Computed values

LiMoBeB2 (space group I-4m2) by r²SCAN → ΔH<sub>f</sub> -0.1 eV per atom
HfS<sub>2</sub> (space group I4/m, No. 87) by r²SCAN → ΔH<sub>f</sub> -1.8 eV per atom
ZnSe<sub>9</sub> (space group C2, No. 5) by r2SCAN+rVV10 → ΔH<sub>f</sub> -0.1 eV per atom
Ac(HF<sub>2</sub>)<sub>3</sub> (space group Pm-3, No. 200) by HSE → ΔH<sub>f</sub> -2.8 eV per atom
TiTeSe (space group P-3m1, No. 164) by r2SCAN+rVV10 → ΔH<sub>f</sub> -1.1 eV per atom
CdSn4Te5 (space group P3m1) by r2SCAN+rVV10 → ΔH<sub>f</sub> -0.3 eV per atom
HfZrSbI<sub>2</sub> (space group P3m1, No. 156) by r2SCAN+rVV10 → ΔH<sub>f</sub> -0.7 eV per atom
AcB<sub>2</sub>C<sub>2</sub> (space group P4/mbm, No. 127) by r²SCAN → ΔH<sub>f</sub> -0.4 eV per atom